Calculated properties

[HSE06's gap, shifted by Allen-Heine-Cardona theory (r2SCAN) and a learned potential's expansion (of a structure that only it relaxed)] CuZn2AlSe4 [I-42m]: 300 K electronic band gap with lattice vibrations treated in r²SCAN = 2.09 eV